Computed values

[PBEsol] MgCdZn2O4 (P3m1, no. 156), +1.5% uniaxial strain along [11-20]: calculated minimum direct band gap = 0.375 eV
[GW (G0W0 from PBE)] HfGeO4 (Cmmm, no. 65): calculated minimum direct band gap = 3.523 eV
[PBE] BaCaTi2O6 (P4/mmm, no. 123): V/N = 12.4 A^3/atom
[CHGNet 0.3.0 (machine-learned potential)] InGaO3 (R32), -2.25% biaxial strain in the (10-10) plane, other dimensions held: strain energy Es = 13.25 meV atom⁻¹, direction-averaged in-plane stress σip (positive for tension) = -8.511 GPa